First-principles data

Task: estimate the r²SCAN+rVV10 result for tetragonal Pd$_2$LaSb$_2$ (space group P4/nmm).
Answer: DOS near E$_F$ (about ±0.4 eV) 0.366 states/eV per atom

Q: What does PBE give for LiAlNi4Se8 (space group I-4m2, tetragonal)?
A: The DOS near E$_F$ (about ±0.4 eV) is 0.617 states/eV per atom.

Task: estimate the PBEsol result for niobium on the hafnium site in FeB-type HfSi (6.25% Nb).
Answer: DOS near E$_F$ (about ±0.4 eV) 0.294 states/eV per atom

Q: What does r2SCAN give for B substituting for C (site 2 of 6) in NbW2Mo3C6 (space group P3m1) (16.7% B)?
A: The DOS near E$_F$ (about ±0.4 eV) is 0.344 states/eV per atom.

Q: What does PBE+D3(BJ) give for a neutral tin-on-sulfur antisite (site 2 of 3) in trigonal ordered SnS$_{1.5}$Te$_{0.5}$ (space group P3m1) (24-atom cell)?
A: The DOS near E$_F$ (about ±0.4 eV) is 0.405 states/eV per atom.

Q: What does PBEsol give for Hg substituting for Ga (next to 3 As and 1 Sb) in CuPt-ordered Ga2AsSb (space group R3m) (1 in 14) (remark: doubtful)?
A: The DOS near E$_F$ (about ±0.4 eV) is 0.135 states/eV per atom.

Q: What does PBE give for a neutral arsenic-on-antimony antisite in trigonal InBSbAs (space group P3m1) (36-atom cell)?
A: The DOS near E$_F$ (about ±0.4 eV) is 0.103 states/eV per atom.

Q: What does LAK give for indium on the chromium site in trigonal CrMo$_2$WN$_4$ (space group P$\bar{3}$m1) (1 in 4)?
A: The DOS near E$_F$ (about ±0.4 eV) is 0.393 states/eV per atom.